cubic intermetallic NbW2Mo (F-43m) by DFT (PBEsol) (remark: without LO-TO splitting) -> ω_max(Γ) 249 1/cm
tetragonal YNi2Si2 (yttrium nickel silicide) (I4/mmm), (110) biaxial strain, ε = -2% by hybrid DFT (HSE06) (remark: without LO-TO splitting) -> ω_max(Γ) 417 1/cm
monoclinic intermetallic Pd4AuIn (C2/m), pressurized to 6 GPa by PET-MAD-S 1.6 (machine-learned potential) (remark: without LO-TO splitting) -> ω_max(Γ) 209 1/cm
rhombohedral AuIrSe2 (gold iridium selenide) (R-3m) by DFT (PBEsol) (remark: without LO-TO splitting) -> ω_max(Γ) 280 1/cm
monoclinic Bi2BrClMg2S4 (Cm) by DFT (PBEsol) (remark: without LO-TO splitting) -> ω_max(Γ) 349 1/cm
SiH3Br (Cmc21), at 2 GPa by HSE06+D3 (remark: without LO-TO splitting) -> ω_max(Γ) 2328 1/cm
rhombohedral KTaF6 (potassium hexafluorotantalate) (R-3m) by DFT (r2SCAN) (remark: without LO-TO splitting) -> ω_max(Γ) 693 1/cm
orthorhombic AuBiOTe (Cmme) by DFT (r2SCAN) (remark: without LO-TO splitting) -> ω_max(Γ) 368 1/cm
cubic Zn2Ge (zinc germanide) (Fm-3m) by DFT (r2SCAN) (remark: without LO-TO splitting) -> ω_max(Γ) 163 1/cm
Ba2AlNbO6 (Fm-3m), at 6 GPa by DFT (r2SCAN) (remark: without LO-TO splitting) -> ω_max(Γ) 795 1/cm
trigonal LuAl2Si2 (lutetium aluminum silicide) (P-3m1) by DFT (r2SCAN) (remark: without LO-TO splitting) -> ω_max(Γ) 385 1/cm
monoclinic KLiSnS2 (potassium lithium tin sulfide) (C2/m), pressurized to 1 GPa by DFT (PBEsol) (remark: without LO-TO splitting) -> ω_max(Γ) 468 1/cm